Calculated properties

compound	system	theory	remark	result
clean Cu(111) vs. amorphous SiO2 with 4.1 OH/nm²	initial uptake of methoxo(methyl)bis(methylcyclopentadienyl)hafnium after the inhibitor acetic acid (100 Pa; a layer with a one-molecule gap in each cell wherever it stays), precursor partial pressure 10 Pa	transition-state theory on r2SCAN+rVV10 (no better than guessing on published processes)	this method missed its lab check on sticking probabilities; first steps on ideal surfaces, not a film's selectivity; one patch of a glass that a learned potential made; the reference surface relaxed to a lower form; the slab has a lower form; this approach missed its lab check on selectivity; uptake on Cu(111) is rough	log10 of the Cu(111)/SiO2 uptake rate ratio at 150 °C -6.5; log10 of the Cu(111)/SiO2 uptake rate ratio at 250 °C -5.5
the aqueous cleavage of the Si-H bond of Si(GeH3)2(SiH3)-H (a cluster model of SiGe) by HF2⁻	3 further explicit waters, etchant at 1 mol/L, associative path	LC-ωPBE-D3(BJ)/SMD//B3LYP-D4	this method missed its lab check	Gibbs free energy barrier at 25 °C (largest rise from the reactants or any preceding minimum) 94.3 kJ mol⁻¹; log10 of the pseudo-first-order Eyring rate constant per bond in s⁻¹ at 25 °C and 1 mol/L etchant -3.7